Formula	Symmetry	System	Functional	Distance from H to its nearest atom (at the core, charge +1) [Å]	Löwdin charge of H (at the core, charge +1) [e]	Distance of its best site from the core's centre (charge +1) [Å]	Excess Voronoi volume of its best site in the clean core (charge +1) [%]
As1 Ga1	F4̄3m	interstitial H at the As core of the perfect 60° dislocation, Burgers vector 1/2⟨110⟩, line along ⟨110⟩, glide plane (111), core structure: glide set, with a 5/7 ring and a single period, one defect per 16.0 Å of line	DFT (r2SCAN)	1.52	0.02	0.4	-0.9